Calculated properties

r²SCAN on r²SCAN+rVV10 geometries gives a C atom (in C3H8O2Ti; bonded to 3 H and C; one of 2 alike) of the adsorbed product of the step (O)2Ti(OiPr)2* + H2O → (O)2Ti(OH)(OiPr)* + iPrOH (earlier: Ti(OiPr)4 binds at O-H and loses OiPr as iPrOH, then the grafted group loses OiPr as iPrOH to another O-H) on surface-hydroxylated anatase TiO2(001) (4.7 OH_t/nm²) (coverage 0.78 per nm²) (remark: the real surface's full reconstruction is left out; the product may have lower forms) a Bader charge of C (ground state) of 0.02 e, a Bader charge of C (with the core hole, counting its charge) of -1.11 e, an adsorbate's gain of Bader electrons with the core hole (which overstates the charge transfer) of 0.12 and a range of the initial-state C 1s shifts over the like atoms (highest less lowest) of 0.07 eV.

HSE predicts that the O interstitial at SiO2/4H-SiC interfaces on the two polar faces (0.6 Å into the amorphous SiO2 from interface 2, the C face, (000-1), of 4H-SiC against SiO2, bonded to 1 C + 2 Si at charge +2, bonded to 2 Si at charge -2, Fermi level at the VBM of 4H-SiC, against O2 molecules) (remark: one site in one model; not checked against measurements) has a formation energy (charge +1) of -1.26 eV, a formation energy (charge 0) of -2.20 eV, a formation energy (charge -1) of 0.93 eV and a formation energy (charge -2) of 3.64 eV.

LAK ΔSCF on r²SCAN geometries gives an In atom (with a share of the trapped electrons; neighbours O at 2.15, 2.16, 2.26 and 2.28 Å; nearest metal In at 3.10 Å; 4.09 Å from the defect) at interstitial H (charge -1; as a hydroxyl; nearest metals In at 2.7 Å, In at 2.8 Å, Zn at 2.9 Å, In at 3.2 Å and In at 3.3 Å) in In-Ga-Zn oxide (amorphous, 10:1:1 metal atomic ratio) (remark: not checked against measurements; a learned potential made the glass; it may ionize in a larger cell; metals trap two of the electrons, and in HSE06 such forms are almost never as stable as charge +1; without the cell's charged background, about 0.2 eV higher per unit of positive charge) a core-level In 3d binding-energy shift (relative to its element's mean in the defect-free film) of -0.17 eV.

r²SCAN+rVV10 predicts that a Si atom (bonded to 2 H and 2 N, and to O of the surface) of intact adsorbed SiH2(NHtBu)2 on amorphous InGaZnO4 with 6.9 OH per nm² (coverage 0.43 per nm²) (remark: one small patch, and a learned potential made the glass; the surface is metastable, as it has a lower form; a bond of the surface opens) has a shortest bond length Si-H of 1.54 Å, a longest bond length Si-H of 1.55 Å, a shortest bond length Si-N of 1.72 Å, a longest bond length Si-N of 1.95 Å, a bond length Si-O (to the surface) of 1.71 Å and a height above the adsorbate-free surface's top heavy atom of 1.1 Å.